{"compound": "ordered In0.25Ga0.5Al0.25As0.25P0.75", "space_group": "Cm", "method": "r²SCAN+D4", "remark": "doubtful: it includes the strain energy of another functional's geometry", "energy of mixing from InGa2AlP4 and InGa2AlAs4 in the P-42m structure [meV/atom]": 5.269}